According to ωB97X-D3(BJ), the transition state for conversion of WO2Cl2 and HI into WO2ClI and HCl by homogeneous vapor-phase protonolysis (S = 0 pathway) has a H-Cl distance (forming bond) of 1.69 Å and a H-Cl Mayer bond order (forming bond) of 0.31.